Simulation summary

compound, space group, system, method, V_PBEsol [A^3/atom], E_form at the PBEsol level [eV atom⁻¹]
Ir₂Sn₅Zn₃, C2/c, compare: mixture, PBEsol, 20.61, -0.216